First-principles data

CuCoO(AsO₄) in C2/c by r2SCAN+U => total magnetic moment per atom 0.00 Bohr magnetons per atom
BiNbSiO6 in P312 by r2SCAN => r2SCAN electronic dielectric constant 5.16
Rb₂NbF₆ in P-3m1 by PBE => D_calc 3.83 g/cc, decomposition energy ΔE_d (compound minus competing phases) -20 meV/atom, E_coh per atom 4.71 eV per atom
Rb₃Mn₂Fe₂S₆ in C2/m by r2SCAN => mean atomic volume 25.6 Å³/atom